Simulation summary

When K2NpTe3 (C2/m) is calculated with r²SCAN+rVV10 shifted to the HSE06 gap, the static refractive index n(0) is 2.51, the ε_inf is 6.28, the index of refraction at 589 nm is 3.16, the double refraction at long wavelengths is 0.219, the optical birefringence at 589 nm is 0.887 and the E_onset (direct absorption, α = 1/μm) is 1.81 eV.
We ran r²SCAN+rVV10 on GaPoI (Pnnm) and found that its formation energy from the elements is -0.40 eV/atom.
We ran r²SCAN on V12Zn3Al (Pmmm) and found that its maximum ρλ over the transport axes is 25.6 ×10⁻¹⁶ Ω m².
When Y2RuCu3Ga4 (P-4m2, #115) is calculated with r²SCAN, the G-modulus is 50.6 GPa, the Young's modulus is 132 GPa, the Poisson ratio is 0.31, the ρ is 7.35 g/cc, the hydrostatic bulk modulus is 114 GPa and the A^U is 0.32.